Computed values

Co2Ir (C2/m) | r2SCAN | states at the Fermi level: 0.67 per eV per atom
LaYAg4 (Cmmm) | r2SCAN | states at the Fermi level: 0.44 per eV per atom
Y3Cu4Ge2Si2 (Immm) | r2SCAN | states at the Fermi level: 0.20 per eV per atom
BaScSb (P4/nmm) | r2SCAN+rVV10 | states at the Fermi level: 0.57 per eV per atom
LaRuSn (C2/m) | r2SCAN | states at the Fermi level: 0.39 per eV per atom
KLi6RhO6 (R-3m) | r2SCAN | states at the Fermi level: 0.20 per eV per atom
Hf3Ni3PdAs4 (Pm) | r2SCAN | states at the Fermi level: 0.096 per eV per atom
SnAsSe3 (P6_3mc) | r2SCAN+rVV10 | states at the Fermi level: 0.51 per eV per atom